compound & symmetry & functional & formation energy from the elements [eV per atom] \\
\hline
HfSi6C2Ge5 & R3m & MACE-MPA-0 (machine-learned potential) & 0.16 \\
ordered HfSi0.75Ge0.25 & Pmm2 & optB88-vdW & -0.51 \\